- coherently strained Zn on Os(0001): r2SCAN+rVV10 (remark: this method missed its lab check on wetting) energy change per atom on transferring metal from its unstrained bulk to monolayer 1 (negative when it wets) -0.85 eV, per-atom energy of added monolayer 2 with the unstrained bulk metal as zero -0.15 eV, per-atom energy of added monolayer 3 with the unstrained bulk metal as zero -0.06 eV, γ(1 ML/substrate) − γ(bare substrate), with μ_metal = E_bulk -2.11 J m-2, first-layer binding energy per atom with respect to isolated gas-phase atoms (positive if bound) 2.54 eV, E_buried − E_overlayer per film atom, for the first monolayer under the top substrate layer 1.29 eV
- pseudomorphic osmium on a bare TiN (100) surface: RPBE (remark: the same calculation in r2SCAN+rVV10 missed its lab check on wetting) energy change per atom on transferring metal from its unstrained bulk to monolayer 1 (negative when it wets) 2.27 eV, per-atom energy of added monolayer 2 with the unstrained bulk metal as zero -0.16 eV, per-atom energy of added monolayer 3 with the unstrained bulk metal as zero 0.74 eV, γ(1 ML/substrate) − γ(bare substrate), with μ_metal = E_bulk 4.08 J m-2, first-layer binding energy per atom with respect to isolated gas-phase atoms (positive if bound) 5.32 eV
- pseudomorphic Ag on Rh(110): rev-vdW-DF2 (remark: the same calculation in r2SCAN+rVV10 missed its lab check on wetting) energy change per atom on transferring metal from its unstrained bulk to monolayer 1 (negative when it wets) -0.48 eV, per-atom energy of added monolayer 2 with the unstrained bulk metal as zero -0.01 eV, per-atom energy of added monolayer 3 with the unstrained bulk metal as zero 0.05 eV, γ(1 ML/substrate) − γ(bare substrate), with μ_metal = E_bulk -0.75 J m-2, first-layer binding energy per atom with respect to isolated gas-phase atoms (positive if bound) 3.24 eV, E_buried − E_overlayer per film atom, for the first monolayer under the top substrate layer 1.30 eV
- coherently strained Cu on Al(110): RPBE (remark: the same calculation in r2SCAN+rVV10 missed its lab check on wetting) energy change per atom on transferring metal from its unstrained bulk to monolayer 1 (negative when it wets) -0.21 eV, γ(1 ML/substrate) − γ(bare substrate), with μ_metal = E_bulk -0.29 J m-2, first-layer binding energy per atom with respect to isolated gas-phase atoms (positive if bound) 3.25 eV, E_buried − E_overlayer per film atom, for the first monolayer under the top substrate layer 0.15 eV
- coherently strained Ag on Ir(111): RPBE (remark: the same calculation in r2SCAN+rVV10 missed its lab check on wetting) energy change per atom on transferring metal from its unstrained bulk to monolayer 1 (negative when it wets) -0.15 eV, per-atom energy of added monolayer 2 with the unstrained bulk metal as zero 0.08 eV, per-atom energy of added monolayer 3 with the unstrained bulk metal as zero 0.12 eV, γ(1 ML/substrate) − γ(bare substrate), with μ_metal = E_bulk -0.37 J m-2, first-layer binding energy per atom with respect to isolated gas-phase atoms (positive if bound) 2.17 eV, E_buried − E_overlayer per film atom, for the first monolayer under the top substrate layer 0.88 eV
- coherently strained Rh on V(110): r2SCAN+rVV10 (remark: this method missed its lab check on wetting; the program warned about an electronic state; the slab's magnetism may be an artefact) energy change per atom on transferring metal from its unstrained bulk to monolayer 1 (negative when it wets) -0.78 eV, γ(1 ML/substrate) − γ(bare substrate), with μ_metal = E_bulk -1.99 J m-2, first-layer binding energy per atom with respect to isolated gas-phase atoms (positive if bound) 6.56 eV
- coherently strained Zn on Zr(0001): r2SCAN+rVV10 (remark: this method missed its lab check on wetting; the slab's magnetism may be an artefact) energy change per atom on transferring metal from its unstrained bulk to monolayer 1 (negative when it wets) -0.19 eV, per-atom energy of added monolayer 2 with the unstrained bulk metal as zero 0.07 eV, per-atom energy of added monolayer 3 with the unstrained bulk metal as zero 0.07 eV, γ(1 ML/substrate) − γ(bare substrate), with μ_metal = E_bulk -0.34 J m-2, first-layer binding energy per atom with respect to isolated gas-phase atoms (positive if bound) 1.88 eV, E_buried − E_overlayer per film atom, for the first monolayer under the top substrate layer 0.19 eV
- coherently strained Ru on Nb(110): RPBE (remark: the same calculation in r2SCAN+rVV10 missed its lab check on wetting) energy change per atom on transferring metal from its unstrained bulk to monolayer 1 (negative when it wets) 0.00 eV, per-atom energy of added monolayer 2 with the unstrained bulk metal as zero 0.75 eV, per-atom energy of added monolayer 3 with the unstrained bulk metal as zero 0.38 eV, γ(1 ML/substrate) − γ(bare substrate), with μ_metal = E_bulk -0.01 J m-2, first-layer binding energy per atom with respect to isolated gas-phase atoms (positive if bound) 5.98 eV, E_buried − E_overlayer per film atom, for the first monolayer under the top substrate layer -0.04 eV
- pseudomorphic Mo on Os(0001): r2SCAN+rVV10 (remark: this method missed its lab check on wetting) energy change per atom on transferring metal from its unstrained bulk to monolayer 1 (negative when it wets) 0.03 eV, per-atom energy of added monolayer 2 with the unstrained bulk metal as zero 0.38 eV, per-atom energy of added monolayer 3 with the unstrained bulk metal as zero 0.41 eV, γ(1 ML/substrate) − γ(bare substrate), with μ_metal = E_bulk 0.07 J m-2, first-layer binding energy per atom with respect to isolated gas-phase atoms (positive if bound) 5.96 eV, E_buried − E_overlayer per film atom, for the first monolayer under the top substrate layer -0.10 eV
- pseudomorphic Cu on W(110): rev-vdW-DF2 (remark: the same calculation in r2SCAN+rVV10 missed its lab check on wetting) energy change per atom on transferring metal from its unstrained bulk to monolayer 1 (negative when it wets) -0.30 eV, per-atom energy of added monolayer 2 with the unstrained bulk metal as zero 0.07 eV, per-atom energy of added monolayer 3 with the unstrained bulk metal as zero 0.17 eV, γ(1 ML/substrate) − γ(bare substrate), with μ_metal = E_bulk -0.69 J m-2, first-layer binding energy per atom with respect to isolated gas-phase atoms (positive if bound) 3.90 eV, E_buried − E_overlayer per film atom, for the first monolayer under the top substrate layer 1.35 eV
- pseudomorphic zinc on a bare TiN (100) surface: rev-vdW-DF2 (remark: the same calculation in r2SCAN+rVV10 missed its lab check on wetting) energy change per atom on transferring metal from its unstrained bulk to monolayer 1 (negative when it wets) 0.38 eV, per-atom energy of added monolayer 2 with the unstrained bulk metal as zero 0.11 eV, per-atom energy of added monolayer 3 with the unstrained bulk metal as zero 0.02 eV, γ(1 ML/substrate) − γ(bare substrate), with μ_metal = E_bulk 0.69 J m-2, first-layer binding energy per atom with respect to isolated gas-phase atoms (positive if bound) 0.72 eV
- coherently strained Pt on W(110): rev-vdW-DF2 (remark: the same calculation in r2SCAN+rVV10 missed its lab check on wetting) energy change per atom on transferring metal from its unstrained bulk to monolayer 1 (negative when it wets) -1.03 eV, per-atom energy of added monolayer 2 with the unstrained bulk metal as zero 0.03 eV, per-atom energy of added monolayer 3 with the unstrained bulk metal as zero 0.19 eV, γ(1 ML/substrate) − γ(bare substrate), with μ_metal = E_bulk -2.31 J m-2, E_buried − E_overlayer per film atom, for the first monolayer under the top substrate layer 0.96 eV
- coherently strained Ag on Ru(0001): PBEsol (remark: the same calculation in r2SCAN+rVV10 missed its lab check on wetting) energy change per atom on transferring metal from its unstrained bulk to monolayer 1 (negative when it wets) -0.29 eV, per-atom energy of added monolayer 2 with the unstrained bulk metal as zero 0.06 eV, per-atom energy of added monolayer 3 with the unstrained bulk metal as zero 0.11 eV, γ(1 ML/substrate) − γ(bare substrate), with μ_metal = E_bulk -0.74 J m-2, first-layer binding energy per atom with respect to isolated gas-phase atoms (positive if bound) 3.38 eV, E_buried − E_overlayer per film atom, for the first monolayer under the top substrate layer 1.47 eV
- coherently strained Pd on Au(100): PBEsol (remark: the same calculation in r2SCAN+rVV10 missed its lab check on wetting) energy change per atom on transferring metal from its unstrained bulk to monolayer 1 (negative when it wets) 0.29 eV, per-atom energy of added monolayer 2 with the unstrained bulk metal as zero 0.05 eV, per-atom energy of added monolayer 3 with the unstrained bulk metal as zero 0.03 eV, γ(1 ML/substrate) − γ(bare substrate), with μ_metal = E_bulk 0.56 J m-2, first-layer binding energy per atom with respect to isolated gas-phase atoms (positive if bound) 4.15 eV, E_buried − E_overlayer per film atom, for the first monolayer under the top substrate layer -0.48 eV
- coherently strained Au on Ir(110): r2SCAN+rVV10 (remark: this method missed its lab check on wetting) energy change per atom on transferring metal from its unstrained bulk to monolayer 1 (negative when it wets) -0.63 eV, per-atom energy of added monolayer 2 with the unstrained bulk metal as zero -0.02 eV, per-atom energy of added monolayer 3 with the unstrained bulk metal as zero -0.01 eV, γ(1 ML/substrate) − γ(bare substrate), with μ_metal = E_bulk -0.97 J m-2, first-layer binding energy per atom with respect to isolated gas-phase atoms (positive if bound) 4.45 eV, E_buried − E_overlayer per film atom, for the first monolayer under the top substrate layer 1.83 eV
- coherently strained Ir on V(100): rev-vdW-DF2 (remark: the same calculation in r2SCAN+rVV10 missed its lab check on wetting) energy change per atom on transferring metal from its unstrained bulk to monolayer 1 (negative when it wets) -1.09 eV, per-atom energy of added monolayer 2 with the unstrained bulk metal as zero 1.18 eV, per-atom energy of added monolayer 3 with the unstrained bulk metal as zero 0.04 eV, γ(1 ML/substrate) − γ(bare substrate), with μ_metal = E_bulk -1.96 J m-2, first-layer binding energy per atom with respect to isolated gas-phase atoms (positive if bound) 8.79 eV, E_buried − E_overlayer per film atom, for the first monolayer under the top substrate layer 0.19 eV